Simulation summary

Within HSE06 hybrid DFT, Mg4AuV3O12 in I-42d is found to have a V/N of 12 A^3/atom.